DFT results

Within TASK, InSnY [P3m1, no. 156] is found to have a mean density of states in a window of roughly ±0.2 eV centred on E_F of 0.097 states/eV per atom.
Within PBEsol, the (311) facet of L12 Pt3Sn [Pm-3m, no. 221] (3.6 Å film) is found to have a mean density of states in a window of roughly ±0.2 eV centred on E_F of 0.858 states/eV per atom.
Within r2SCAN, a (001) surface slab of AlSn4 (about 13 Å thick, with In for the outermost Sn) is found to have a mean density of states in a window of roughly ±0.2 eV centred on E_F of 0.470 states/eV per atom.
PdTa2 [Fmmm, no. 69] was studied in HSE06, where its mean density of states in a window of roughly ±0.2 eV centred on E_F equals 0.645 states/eV per atom and its average Fermi velocity equals 5.361 10⁵ m/s.
GePtZr [P63mc, no. 186] was studied in LDA, where its mean density of states in a window of roughly ±0.2 eV centred on E_F equals 0.260 states/eV per atom.
Within vdW-DF-cx, the (101) facet of Ba3Cu2O6 [I4/mmm, no. 139] (7.7 Å film) is found to have a mean density of states in a window of roughly ±0.2 eV centred on E_F of 0.835 states/eV per atom.
Within HSE06, the (10-10) facet of AuBa6Pt2 [P-31m, no. 162] (13.7 Å film) is found to have a mean density of states in a window of roughly ±0.2 eV centred on E_F of 0.675 states/eV per atom.
The (001) surface of ε-Ti2N [P42/mnm] (7.5 Å film) was studied in LDA, where its mean density of states in a window of roughly ±0.2 eV centred on E_F equals 1.060 states/eV per atom.